Simulation summary

Q: What does rev-vdW-DF2 give for Al(C2H5)3 adsorbed on Al-terminated Al3Ta(110) precovered with 17.9 Ta per nm² (1.4 nm² cell) (remark: this method missed its lab check on clean surfaces; an adsorbed state may be short-lived; it may split as it lands)?
A: The adsorption energy (negative values indicate binding) is -3.43 eV.

Task: estimate the DFT-r2SCAN result for Na interstitial migration in niobium monocarbide in Fm-3m, No. 225 (remark: not checked against measurements).
Answer: E_int − E_min, with E_int for the true interstitial and E_min for the lowest-energy form, on a host site 0.33 eV

Task: estimate the DFT-r2SCAN result for Be-for-W substitution in amorphous W50Si20N30 (averaged over sites) (remark: not checked against measurements; a learned potential made the glass; some hops differ from the host atom's; only 1 site gave a value; sites were chosen for an easy hop of the host's atom).
Answer: E_b(solute–V_W), neighbouring pair, positive for attraction 0.12 eV and vacancy-hop activation energy relative to W self-diffusion (migration barrier difference minus binding energy) -1.63 eV

Q: What does DD-r2SCAN give for the point defect Ti_{Ga} in β-gallium(III) oxide (Ga site in a shell of 6 O, mean radius 2.00 Å, charge states +1 and 0 with net moments of 0 μB and 1 μB respectively) (remark: the host also self-traps holes; such values missed their lab check)?
A: The vertical emission energy for recombination of a valence band hole with the defect in charge state 0 is 2.86 eV and the vertical hole photoionization energy of the defect in charge state +1 is 5.16 eV.

Task: estimate the DFT-HSE06 result for the complex formed by a substitutional vanadium impurity at the Si site and a substitutional B impurity at the C site in 4H-silicon carbide (4H polytype, charge -1, spin 1/2, on the quasi-cubic site of C and the quasi-cubic site of Si, about Cs symmetry, nucleus: Si with 4 C at 1.85 to 1.89 Å, 3.1 Å from the atom with the most spin, mean of 2 alike) (remark: a mean over unlike nuclei or directions; sensitive to the k-mesh; the isotropic part lacks core polarization).
Answer: ²⁹Si HFC A_xx (principal value of smallest magnitude) -25.0 MHz, ²⁹Si principal hyperfine coupling constant (intermediate in magnitude) -25.5 MHz and ²⁹Si A-tensor eigenvalue of greatest magnitude -30.1 MHz

Q: What does HSE06 on r2SCAN geometries give for an O atom (bonded to 1 In and 2 Ga; 2.70 Å from the defect) at interstitial H (charge -1; as H on metal; nearest metals In at 1.8 Å, Ga at 2.3 Å, Ga at 2.5 Å, In at 3.0 Å and In at 3.1 Å) in a-In-Ga-O (cation ratio In:Ga = 1:2) (remark: such values missed their lab check; a learned potential made the glass; usually not the lowest form at this charge)?
A: The electric quadrupole coupling constant C_Q of the O-17 nucleus is 5.82 MHz.

Task: estimate the r2SCAN+rVV10 result for the reaction GaH2* + F* → Ga vacancy + GaH2F(g) at a top Ga atom (originally bonded to 5 F) on GaF3(01-12) at its fivefold site (2.01 nm² cell) (remark: not checked against measurements; a state may be metastable).
Answer: etch product desorption energy 3.02 eV

Q: What does DD-PBE0 give for interstitial H in amorphous Sn-Zn oxide (Sn:Zn = 1:2) (154-atom sample no. 4, Fermi level at the conduction band minimum, against ½H2) (remark: a learned potential made the glass; not checked against measurements)?
A: The formation energy of the energetically most favourable site, charge +1 is -0.73 eV and the lowest formation energy over sites at charge -1, considering only hydride configurations at -1 is 0.43 eV.